Calculated properties

crystal	case	functional	remark	result
La-doped tetragonal (P42/nmc) HfO₂ with La on 6.25% of cation sites and compensating vacancies on 1.56% of O sites	in-plane cell vectors of the polar phase's (001) plane scaled by -1% biaxial strain, own orientation of lowest energy, one special quasi-random Hf₃₀La₂O₆₃ cell	r2SCAN+rVV10	the tetragonal cell is distorted, and is tetragonal only on average	mean Born effective charge of La 4.23 e; mean Born effective charge of Hf 5.21 e; mean Born effective charge of O -2.61 e
La-Ta co-doped m-HfO₂ (P21/c), 6.25 cat% La and 6.25 cat% Ta	in-plane cell vectors of the polar phase's (001) plane scaled by -2% biaxial strain, own orientation of lowest energy, one special quasi-random Hf₂₈La₂Ta₂O₆₄ cell	r2SCAN+rVV10	-	mean Born effective charge of La 4.35 e; mean Born effective charge of Hf 5.18 e; mean Born effective charge of Ta 6.23 e; mean Born effective charge of O -2.60 e
t-phase ZrO₂ (space group P42/nmc) with 6.25 cation% La and 6.25 cation% Ta	in-plane cell vectors of the polar phase's (001) plane scaled by +2% biaxial strain, own orientation of lowest energy, one special quasi-random Zr₂₈La₂Ta₂O₆₄ cell	r2SCAN+rVV10	the tetragonal cell is distorted, and is tetragonal only on average	mean Born effective charge of La 4.26 e; mean Born effective charge of Zr 5.41 e; mean Born effective charge of Ta 6.26 e; mean Born effective charge of O -2.70 e
polar orthorhombic (Pca21) ZrO2 with La on 6.25% of the cation sites and Nb on 6.25% of the cation sites	stress-free, one quasi-random Zr28La2Nb2O64 cell	r2SCAN+rVV10	-	mean Born effective charge of La 4.36 e; mean Born effective charge of Zr 5.40 e; mean Born effective charge of Nb 6.27 e; mean Born effective charge of O -2.69 e
polar orthorhombic (Pca21) Hf0.5Zr0.5O2 with La on 6.25% of the cation sites, Sc on 6.25% of the cation sites and compensating vacancies on 3.12% of the O sites	stress-free, one quasi-random Hf14Zr14La2Sc2O62 cell	r2SCAN+rVV10	the polar phase is strongly distorted	mean Born effective charge of La 4.22 e; mean Born effective charge of Hf 5.19 e; mean Born effective charge of Zr 5.29 e; mean Born effective charge of Sc 3.99 e; mean Born effective charge of O -2.63 e
Pca2_1 HfO₂:(La,Ge) with 12.5% La and 6.25% Ge on the cation sublattice and 3.12% charge-compensating V_O on the O sublattice	0 GPa, Hf₂₆La₄Ge₂O₆₂ quasirandom supercell, single configuration	r2SCAN+rVV10	the polar phase is strongly distorted; the cell is held, and may deform if free	mean Born effective charge of La 4.28 e; mean Born effective charge of Hf 5.17 e; mean Born effective charge of Ge 4.08 e; mean Born effective charge of O -2.57 e
Pca2_1 Hf₀.₅Zr₀.₅O₂:(La,Ga) with 3.12% La and 3.12% Ga on the cation sublattice and 1.56% charge-compensating V_O on the O sublattice	0 GPa, Hf₁₅Zr₁₅LaGaO₆₃ quasirandom supercell, single configuration	r2SCAN+rVV10	-	mean Born effective charge of La 4.24 e; mean Born effective charge of Hf 5.22 e; mean Born effective charge of Zr 5.31 e; mean Born effective charge of Ga 3.51 e; mean Born effective charge of O -2.63 e
La-doped t-HfO₂ (P42/nmc) with 6.25% cation substitution, 1.56% charge-compensating and 1.56% uncompensated O vacancies per O site	0 GPa, Hf₃₀La₂O₆₂ quasirandom supercell, single configuration	r2SCAN+rVV10	the tetragonal cell is distorted, and is tetragonal only on average	mean Born effective charge of La 4.27 e; mean Born effective charge of Hf 5.17 e; mean Born effective charge of O -2.64 e
La-doped monoclinic Hf₀.₅Zr₀.₅O₂ (P21/c) with La on 12.5% of cation sites and charge-compensating vacancies on 3.12% of O sites	in-plane cell vectors of the polar phase's (001) plane scaled by +2% biaxial strain, own orientation of lowest energy, one special quasi-random Hf₁₄Zr₁₄La₄O₆₂ cell	r2SCAN+rVV10	-	mean Born effective charge of La 4.28 e; mean Born effective charge of Hf 5.14 e; mean Born effective charge of Zr 5.20 e; mean Born effective charge of O -2.61 e
polar orthorhombic (Pca21) Hf0.5Zr0.5O2 with La on 12.5% of the cation sites and Nb on 12.5% of the cation sites	stress-free, one quasi-random Hf12Zr12La4Nb4O64 cell	r2SCAN+rVV10	-	mean Born effective charge of La 4.33 e; mean Born effective charge of Hf 5.29 e; mean Born effective charge of Zr 5.40 e; mean Born effective charge of Nb 6.24 e; mean Born effective charge of O -2.66 e
La-Nb co-doped m-ZrO₂ (P21/c), 12.5 cat% La and 12.5 cat% Nb	0 GPa, Zr₂₄La₄Nb₄O₆₄ quasirandom supercell, single configuration	r2SCAN+rVV10	-	mean Born effective charge of La 4.32 e; mean Born effective charge of Zr 5.37 e; mean Born effective charge of Nb 6.34 e; mean Born effective charge of O -2.68 e
tetragonal (P42/nmc) ZrO2 with La on 12.5% of the cation sites and compensating vacancies on 3.12% of the O sites, with the dopants filling adjacent cation planes in turn, normal to the polar phase's a axis	stress-free, Zr28La4O62 cell	r2SCAN+rVV10	the tetragonal cell is distorted, and is tetragonal only on average; the cell is held, and may deform if free	mean Born effective charge of La 4.28 e; mean Born effective charge of Zr 5.40 e; mean Born effective charge of O -2.71 e
t-phase Hf₀.₅Zr₀.₅O₂ (space group P42/nmc) with 6.25 cation% La and 6.25 cation% Ta	in-plane cell vectors of the polar phase's (001) plane scaled by -2% biaxial strain, own orientation of lowest energy, one special quasi-random Hf₁₄Zr₁₄La₂Ta₂O₆₄ cell	r2SCAN+rVV10	-	mean Born effective charge of La 4.27 e; mean Born effective charge of Hf 5.32 e; mean Born effective charge of Zr 5.40 e; mean Born effective charge of Ta 6.09 e; mean Born effective charge of O -2.67 e
La-Nb co-doped m-ZrO₂ (P21/c), 6.25 cat% La and 6.25 cat% Nb	in-plane cell vectors of the polar phase's (001) plane scaled by 0% biaxial strain, own orientation of lowest energy, one special quasi-random Zr₂₈La₂Nb₂O₆₄ cell	r2SCAN+rVV10	-	mean Born effective charge of La 4.36 e; mean Born effective charge of Zr 5.33 e; mean Born effective charge of Nb 6.31 e; mean Born effective charge of O -2.67 e
lanthanum and yttrium co-doped monoclinic HfO₂ (P21/c) on 6.25% and 6.25% of cation sites respectively, with 3.12% of O sites vacant for charge compensation	0 GPa, Hf₂₈La₂Y₂O₆₂ quasirandom supercell, single configuration	r2SCAN+rVV10	-	mean Born effective charge of La 4.25 e; mean Born effective charge of Hf 5.09 e; mean Born effective charge of Y 3.97 e; mean Born effective charge of O -2.56 e
Pca2₁ ZrO₂ with 6.25% La on cation sites, compensated by vacancies on 1.56% of O sites	(111) film, -2% biaxial strain, one Zr₃₀La₂O₆₃ SQS	r2SCAN+rVV10	-	mean Born effective charge of La 4.33 e; mean Born effective charge of Zr 5.35 e; mean Born effective charge of O -2.68 e
t-phase ZrO₂ (space group P42/nmc) with 6.25 cation% La and 6.25 cation% V	0 GPa, Zr₂₈La₂V₂O₆₄ quasirandom supercell, single configuration	r2SCAN+rVV10	-	mean Born effective charge of La 4.32 e; mean Born effective charge of Zr 5.46 e; mean Born effective charge of V 4.80 e; mean Born effective charge of O -2.68 e
La-Nb co-doped m-HfO₂ (P21/c), 6.25 cat% La and 6.25 cat% Nb	in-plane cell vectors of the polar phase's (001) plane scaled by +2% biaxial strain, own orientation of lowest energy, one special quasi-random Hf₂₈La₂Nb₂O₆₄ cell	r2SCAN+rVV10	-	mean Born effective charge of La 4.32 e; mean Born effective charge of Hf 5.18 e; mean Born effective charge of Nb 6.20 e; mean Born effective charge of O -2.59 e
monoclinic (P21/c) HfO2 with La on 6.25% of the cation sites, compensating vacancies on 1.56% of the O sites and uncompensated vacancies on 3.12% of the O sites	stress-free, one quasi-random Hf30La2O61 cell	r2SCAN+rVV10	-	mean Born effective charge of La 3.61 e; mean Born effective charge of Hf 5.08 e; mean Born effective charge of O -2.61 e
tetragonal (P42/nmc) Hf0.5Zr0.5O2 with La on 6.25% of the cation sites, compensating vacancies on 1.56% of the O sites and uncompensated vacancies on 3.12% of the O sites	stress-free, one quasi-random Hf15Zr15La2O61 cell	r2SCAN+rVV10	the tetragonal cell is distorted, and is tetragonal only on average	mean Born effective charge of La 4.33 e; mean Born effective charge of Hf 5.26 e; mean Born effective charge of Zr 5.14 e; mean Born effective charge of O -2.70 e
La/Nb co-substituted Pca2₁ ZrO₂ (La on 3.12% of cation sites, Nb on 3.12% of cation sites)	0 GPa, Zr₃₀LaNbO₆₄ quasirandom supercell, single configuration	r2SCAN+rVV10	-	mean Born effective charge of La 4.37 e; mean Born effective charge of Zr 5.39 e; mean Born effective charge of Nb 6.24 e; mean Born effective charge of O -2.69 e
tetragonal HfO₂ in P42/nmc with La at 6.25% and Sc at 6.25% of the cation sites and O vacancies at 3.12% of the O sites for charge neutrality	0 GPa, Hf₂₈La₂Sc₂O₆₂ quasirandom supercell, single configuration	r2SCAN+rVV10	the tetragonal cell is distorted, and is tetragonal only on average	mean Born effective charge of La 4.25 e; mean Born effective charge of Hf 5.20 e; mean Born effective charge of Sc 3.89 e; mean Born effective charge of O -2.61 e
tetragonal P42/nmc ZrO₂ co-doped with La on 12.5% of cation sites and F on 6.25% of anion sites	0 GPa, Zr₂₈La₄O₆₀F₄ quasirandom supercell, single configuration	r2SCAN+rVV10	the tetragonal cell is distorted, and is tetragonal only on average	mean Born effective charge of La 4.24 e; mean Born effective charge of Zr 5.37 e; mean Born effective charge of F -1.58 e; mean Born effective charge of O -2.68 e
t-phase Hf₀.₅Zr₀.₅O₂ (space group P42/nmc) with 3.12 cation% La and 3.12 cation% Ta	0 GPa, Hf₁₅Zr₁₅LaTaO₆₄ quasirandom supercell, single configuration	r2SCAN+rVV10	-	mean Born effective charge of La 4.23 e; mean Born effective charge of Hf 5.32 e; mean Born effective charge of Zr 5.40 e; mean Born effective charge of Ta 6.12 e; mean Born effective charge of O -2.68 e